{"compound": "step WF6* + Si* → WF5* + SiF* on Si-terminated tetragonal WSi2(112) at a pre-existing Si coverage of 14.5 per nm²", "system": "slab area 1.24 × 10⁻¹⁴ cm² per cell", "method": "rev-vdW-DF2", "remark": "the surface itself rearranges; the layer rearranges into a lower form than its reference; the search may have missed a lower arrangement of the layer; DFT didn't follow the whole path", "W-F distance in the transition state (breaking bond) [Å]": 2.02, "F-Si distance in the transition state (forming bond) [Å]": 2.19, "magnitude of the transition state's imaginary frequency (rigid slab) [cm-1]": 109, "net Bader charge on the adsorbate in the transition state [e]": -0.46, "zero-point correction to the forward barrier [eV]": 0.00}